Calculated properties

Calculations on BiIn2AlS6 (C2/c) with r²SCAN+rVV10 yield a V_zz(Bi) of 9.38 ×10²¹ V/m², an EFG asymmetry parameter η at the Bi site of 0.86, a magnitude of C_Q(Bi) of 95.7 MHz, a highest nuclear quadrupole resonance frequency of bismuth of 14.9 MHz, a V_zz(In) of -10.8 ×10²¹ V/m² and an EFG asymmetry parameter η at the In site of 0.61.
With r²SCAN, we obtain for orthorhombic LaMnInS₃ (Pnma) a spacing between the uppermost valence band and the next one of like spin of 0.00 eV.
With r²SCAN, we obtain for tetragonal TiNb₄Tc₅ (P4/mmm) an unscreened free-carrier plasma energy ħω_p of 5.68 eV, a minimum unscreened ħω_p over polarizations of 5.27 eV, a first (lowest) plasmon energy of 10.97 eV, a plasmonic quality factor −ε_1/ε_2 at 633 nm of 0.03, a solar absorptivity of the opaque material of 39 % and a visible transmittance T_vis at a film thickness of 10 nm of 12 %.
Calculations on orthorhombic Ba₂Au₃Ga (Fmmm) with r²SCAN yield an optical absorption per unit volume of a small spherical particle in water between 400 and 700 nm of 34 μm²/μm³ and an optical absorption per unit volume of a small spherical particle in water between 700 and 1350 nm of 8.2 μm²/μm³.
Calculations on monoclinic BaAu₂Ga₅ (C2/m) with r²SCAN yield a 44 component of the elastic stiffness tensor in Voigt notation of 30.9 GPa, a 55 component of the elastic stiffness tensor in Voigt notation of 25.0 GPa, a 66 component of the elastic stiffness tensor in Voigt notation of 31.5 GPa, a 15 component of the elastic stiffness tensor in Voigt notation of 13.0 GPa, a 25 component of the elastic stiffness tensor in Voigt notation of -11.4 GPa and a 35 component of the elastic stiffness tensor in Voigt notation of -5.3 GPa.
Calculations on rhombohedral Ni₃Zn₂As (R3̄m) with r²SCAN yield a bulk modulus B_0 of 157 GPa.
With r²SCAN+rVV10, we obtain for monoclinic Rb₃ThPu₂Se₆ (C2/m) an average volume per atom of 32.3 Å³ per atom.
Calculations on ZrNi9Zn2 (R-3m) with r²SCAN yield a Zr atomic magnetic moment μ(Zr) of -0.08 μ_B.
With HSE, we obtain for tetragonal K₂AuCl₄ (P4/mmm) a computed direct band gap of 1.79 eV and a computed band gap in the presence of spin-orbit coupling of 1.72 eV.
Calculations on CuPd2O5 (C2/c) with r²SCAN yield a nearest-neighbour bond length d(Cu–O) of 1.78 Å and a nearest-neighbour bond length d(Pd–O) of 1.95 Å.
Calculations on monoclinic Ca₃Al₃P (P2₁/m) with r²SCAN yield a wavelength at the reflectance minimum of 730 nm and a R at the reflectance dip of 44 %.
With r²SCAN, we obtain for orthorhombic MnAl₂ (Pnma) an average volume per atom of 14.2 Å³ per atom.